Calculated properties

r2SCAN meta-GGA gives the neutral point defect Mg_Ga (8-fold site) in FeGa2MgRu4 [No. 123] (32 atoms/cell) (remark: not the ground state) a density of states within about 0.4 eV of the Fermi energy of 0.791 states/eV per atom, a spin polarisation of the electronic states near the Fermi level of 18.64 %, a total spin magnetic moment of the cell of 8.196 μB and a maximum local spin moment of 2.686 μB.
HSE06 hybrid DFT predicts that the point defect Lu_Au in auricupride (AuCu3) (1/8 substitution) has a density of states within about 0.4 eV of the Fermi energy of 0.242 states/eV per atom.